Computed values

Compound  Symmetry  Functional  Formation energy [eV/atom]
zircon-type ScAsO4  I41/amd  DFT-r2SCAN  -2.5
tetragonal Zr3As (zirconium arsenide)  P4_2/n  DFT-r2SCAN  -0.8
pyrophyllite dehydroxylate (Al2Si4O11)  -  r²SCAN+rVV10  -3.1
trigonal WTeS  P-3m1  r²SCAN+D4  -0.4